DFT results

cobalt atom replacing nickel at the Σ3 [1-10](112) symmetric tilt grain boundary in NiAl of CsCl type, Γ = 1/0.80 atoms/nm² by DFT (PBEsol) (remark: not checked against measurements) → segregation energy from a substitutional site in bulk NiAl (negative if bound) (most stable site) -0.02 eV